[HSE] Bi2AlI5 (space group P2_1/m): calculated minimum vertical gap between the valence and conduction bands = 1.62 eV
[HSE] sodium hexafluorophosphate (space group R-3): calculated minimum vertical gap between the valence and conduction bands = 9.85 eV, volumetric mass density = 2.44 g/cc, signed distance to the hull of all other phases (positive above) = -129 meV per atom; vs experiment: NaPF6 (Fm-3m): density = 2.369 g/cm³ (298 K)
[HSE] Rb2HgO2 (space group I4/mmm): calculated minimum vertical gap between the valence and conduction bands = 3.65 eV
[HSE] BaCu2O4 (space group Fmmm): calculated minimum vertical gap between the valence and conduction bands = 3.00 eV
[HSE] strontium selenogallate (space group Cccm): calculated minimum vertical gap between the valence and conduction bands = 2.88 eV
[HSE] PbHgMoO5 (space group C2/c): calculated minimum vertical gap between the valence and conduction bands = 3.94 eV
[HSE] Ba2FeSbO6 (space group Fm-3m): calculated minimum vertical gap between the valence and conduction bands = 3.40 eV, volumetric mass density = 6.89 g/cc
[r2SCAN+U] Mn3Fe2O2F8 (space group P42/mnm): calculated minimum vertical gap between the valence and conduction bands = 1.71 eV